Calculated properties

Task: estimate the DFT (r2SCAN) result for Hf₂TaInC₂ (P6₃/mmc).
Answer: field gradient Vzz (C) 0.27 ×10²¹ V/m² and field gradient's asymmetry (C) 0.00

Q: What does r2SCAN+rVV10 give for C₁₁H₁₀F₃IN₂O₃S (P-1)?
A: The field gradient Vzz (S) is 3.33 ×10²¹ V/m², the field gradient's asymmetry (S) is 0.01, the quadrupole coupling size (S) is 5.59 MHz, the highest NQR line (S) is 2.79 MHz, the field gradient Vzz (I) is 181 ×10²¹ V/m² and the field gradient's asymmetry (I) is 0.05.

Q: What does DFT (r2SCAN) give for Ca₂Rh₂Sn (P4/mbm)?
A: The field gradient Vzz (Sn) is 8.57 ×10²¹ V/m² and the field gradient's asymmetry (Sn) is 0.00.

Q: What does DFT (r2SCAN) give for CrMn5Ru2 (C2)?
A: The field gradient Vzz (Cr) is 1.73 ×10²¹ V/m², the field gradient's asymmetry (Cr) is 0.37, the quadrupole coupling size (Cr) is 6.27 MHz, the highest NQR line (Cr) is 3.21 MHz, the field gradient Vzz (Ru) is -2.49 ×10²¹ V/m² and the field gradient's asymmetry (Ru) is 0.91.

Task: estimate the DFT (r2SCAN) result for Sc₂Pd (Pnma).
Answer: field gradient Vzz (Pd) 6.64 ×10²¹ V/m², field gradient's asymmetry (Pd) 0.58, quadrupole coupling size (Pd) 106 MHz and highest NQR line (Pd) 30.0 MHz

Task: estimate the DFT (r2SCAN) result for Ca₂GdTaO₆ (Pc).
Answer: field gradient Vzz (Gd) -18.5 ×10²¹ V/m², field gradient's asymmetry (Gd) 0.96, quadrupole coupling size (Gd) 568 MHz, highest NQR line (Gd) 324 MHz, field gradient Vzz (Ta) -9.04 ×10²¹ V/m² and field gradient's asymmetry (Ta) 0.68

Task: estimate the r2SCAN+rVV10 result for C20H26N4O6S2 (P-1).
Answer: field gradient Vzz (S) -20.1 ×10²¹ V/m², field gradient's asymmetry (S) 0.35, quadrupole coupling size (S) 33.6 MHz and highest NQR line (S) 17.2 MHz

Task: estimate the DFT (r2SCAN) result for RbInH4 (I41/a).
Answer: field gradient Vzz (Rb) -0.92 ×10²¹ V/m², field gradient's asymmetry (Rb) 0.00, quadrupole coupling size (Rb) 2.98 MHz, highest NQR line (Rb) 1.49 MHz, field gradient Vzz (In) 2.46 ×10²¹ V/m² and field gradient's asymmetry (In) 0.00

Task: estimate the DFT (r2SCAN) result for La₂Pt₃Ge (Fmmm).
Answer: field gradient Vzz (Ge) 5.92 ×10²¹ V/m², field gradient's asymmetry (Ge) 0.24, quadrupole coupling size (Ge) 28.1 MHz and highest NQR line (Ge) 4.65 MHz

Q: What does DFT (r2SCAN) give for Fe₁₅Rh (Pm-3m)?
A: The field gradient Vzz (Rh) is 0.00 ×10²¹ V/m².

Q: What does r2SCAN+rVV10 give for La3YSb2 (Immm)?
A: The field gradient Vzz (Y) is -7.18 ×10²¹ V/m², the field gradient's asymmetry (Y) is 0.74, the field gradient Vzz (Sb) is -2.32 ×10²¹ V/m², the field gradient's asymmetry (Sb) is 0.02, the quadrupole coupling size (Sb) is 30.4 MHz and the highest NQR line (Sb) is 9.12 MHz.

Task: estimate the DFT (r2SCAN) result for Na₅AmNbP₄ (Cc).
Answer: field gradient Vzz (Nb) -3.40 ×10²¹ V/m², field gradient's asymmetry (Nb) 0.35, quadrupole coupling size (Nb) 26.3 MHz and highest NQR line (Nb) 4.34 MHz

Q: What does DFT (r2SCAN) give for GaRhO4 (P21/c)?
A: The field gradient Vzz (Ga) is 5.00 ×10²¹ V/m², the field gradient's asymmetry (Ga) is 0.58, the quadrupole coupling size (Ga) is 20.7 MHz, the highest NQR line (Ga) is 10.9 MHz, the field gradient Vzz (Rh) is 16.3 ×10²¹ V/m² and the field gradient's asymmetry (Rh) is 0.47.

Q: What does DFT (r2SCAN) give for ZrPdSi₃ (P2/m)?
A: The field gradient Vzz (Zr) is -2.11 ×10²¹ V/m², the field gradient's asymmetry (Zr) is 0.73, the quadrupole coupling size (Zr) is 8.98 MHz, the highest NQR line (Zr) is 2.49 MHz, the field gradient Vzz (Pd) is 3.30 ×10²¹ V/m² and the field gradient's asymmetry (Pd) is 0.88.

Task: estimate the DFT (r2SCAN) result for alpha-Sn2P2O7 (P21/c).
Answer: field gradient Vzz (Sn) -20.9 ×10²¹ V/m², field gradient's asymmetry (Sn) 0.12, field gradient Vzz (P) 6.11 ×10²¹ V/m² and field gradient's asymmetry (P) 0.19

Task: estimate the r2SCAN+rVV10 result for Nb₃TeBr₃Cl₄ (P3m1).
Answer: field gradient Vzz (Br) 17.3 ×10²¹ V/m², field gradient's asymmetry (Br) 0.95, quadrupole coupling size (Br) 129 MHz and highest NQR line (Br) 73.5 MHz

Task: estimate the DFT (r2SCAN) result for CrAgAl₂ (P4/mmm).
Answer: field gradient Vzz (Al) 0.73 ×10²¹ V/m², field gradient's asymmetry (Al) 0.00, quadrupole coupling size (Al) 2.60 MHz and highest NQR line (Al) 0.780 MHz

Task: estimate the DFT (r2SCAN) result for SrZnPF (P4/nmm).
Answer: field gradient Vzz (Sr) 1.35 ×10²¹ V/m², field gradient's asymmetry (Sr) 0.00, quadrupole coupling size (Sr) 9.97 MHz, highest NQR line (Sr) 1.66 MHz, field gradient Vzz (Zn) -0.57 ×10²¹ V/m² and field gradient's asymmetry (Zn) 0.00

Q: What does r2SCAN+rVV10 give for Rb₃SbSe₄ (Pnma)?
A: The field gradient Vzz (Sb) is -3.50 ×10²¹ V/m², the field gradient's asymmetry (Sb) is 0.87, the quadrupole coupling size (Sb) is 45.9 MHz and the highest NQR line (Sb) is 12.4 MHz.

Task: estimate the DFT (r2SCAN) result for Ni₆Ga₂H (Fm-3m).
Answer: field gradient Vzz (Ni) -1.12 ×10²¹ V/m², field gradient's asymmetry (Ni) 0.00, quadrupole coupling size (Ni) 4.39 MHz, highest NQR line (Ni) 2.20 MHz, field gradient Vzz (Ga) 0.00 ×10²¹ V/m² and field gradient Vzz (H) 0.00 ×10²¹ V/m²

Q: What does DFT (r2SCAN) give for Ti₃VN₄ (Pm-3m)?
A: The field gradient Vzz (Ti) is -0.87 ×10²¹ V/m², the field gradient's asymmetry (Ti) is 0.00, the quadrupole coupling size (Ti) is 5.18 MHz, the highest NQR line (Ti) is 1.11 MHz and the field gradient Vzz (V) is 0.00 ×10²¹ V/m².

Q: What does r2SCAN+rVV10 give for FrPbSb (C2/m)?
A: The field gradient Vzz (Fr) is -9.05 ×10²¹ V/m², the field gradient's asymmetry (Fr) is 0.52, the field gradient Vzz (Pb) is 14.0 ×10²¹ V/m², the field gradient's asymmetry (Pb) is 0.68, the field gradient Vzz (Sb) is -14.3 ×10²¹ V/m² and the field gradient's asymmetry (Sb) is 0.12.

Task: estimate the DFT (r2SCAN) result for Mg₃Pd₄Si (I4/mmm).
Answer: field gradient Vzz (Pd) -1.39 ×10²¹ V/m², field gradient's asymmetry (Pd) 0.64, quadrupole coupling size (Pd) 22.1 MHz, highest NQR line (Pd) 6.22 MHz, field gradient Vzz (Si) 0.51 ×10²¹ V/m² and field gradient's asymmetry (Si) 0.00

Q: What does DFT (r2SCAN) give for Rb₃EuV₂O₈ (P-3m1)?
A: The field gradient Vzz (V) is -1.90 ×10²¹ V/m², the field gradient's asymmetry (V) is 0.00, the quadrupole coupling size (V) is 2.39 MHz and the highest NQR line (V) is 0.512 MHz.

Task: estimate the DFT (r2SCAN) result for LiPrSn₂ (Cmcm).
Answer: field gradient Vzz (Li) 0.04 ×10²¹ V/m²

Q: What does DFT (r2SCAN) give for Li₂Ag₂MgCl₆ (C2/m)?
A: The field gradient Vzz (Mg) is -0.44 ×10²¹ V/m², the field gradient's asymmetry (Mg) is 0.40, the quadrupole coupling size (Mg) is 2.11 MHz and the highest NQR line (Mg) is 0.614 MHz.

Q: What does DFT (r2SCAN) give for LaRhIrO6 (P-31c)?
A: The field gradient Vzz (O) is -6.14 ×10²¹ V/m², the field gradient's asymmetry (O) is 0.80, the quadrupole coupling size (O) is 3.80 MHz and the highest NQR line (O) is 1.04 MHz.

Q: What does DFT (r2SCAN) give for BaPd₅In₂ (Immm)?
A: The field gradient Vzz (Ba) is -3.39 ×10²¹ V/m², the field gradient's asymmetry (Ba) is 0.14, the quadrupole coupling size (Ba) is 19.3 MHz, the highest NQR line (Ba) is 9.69 MHz, the field gradient Vzz (In) is 7.88 ×10²¹ V/m² and the field gradient's asymmetry (In) is 0.39.

Q: What does r2SCAN+rVV10 give for K₄Pu₃TiSe₈ (R-3m)?
A: The field gradient Vzz (Ti) is -7.50 ×10²¹ V/m², the field gradient's asymmetry (Ti) is 0.00, the quadrupole coupling size (Ti) is 44.8 MHz and the highest NQR line (Ti) is 9.60 MHz.

Task: estimate the r2SCAN+rVV10 result for YSc₂Te₄ (Cmcm).
Answer: field gradient Vzz (Y) 7.05 ×10²¹ V/m², field gradient's asymmetry (Y) 0.82, field gradient Vzz (Sc) -0.46 ×10²¹ V/m², field gradient's asymmetry (Sc) 0.39, quadrupole coupling size (Sc) 2.43 MHz and highest NQR line (Sc) 0.512 MHz

Task: estimate the DFT (r2SCAN) result for SrZnO₂ (Pnma).
Answer: field gradient Vzz (Sr) 2.08 ×10²¹ V/m², field gradient's asymmetry (Sr) 0.63, quadrupole coupling size (Sr) 15.3 MHz, highest NQR line (Sr) 2.47 MHz, field gradient Vzz (Zn) 4.38 ×10²¹ V/m² and field gradient's asymmetry (Zn) 0.09

Task: estimate the DFT (r2SCAN) result for Hf6RhZn5 (Immm).
Answer: field gradient Vzz (Rh) -0.60 ×10²¹ V/m² and field gradient's asymmetry (Rh) 0.84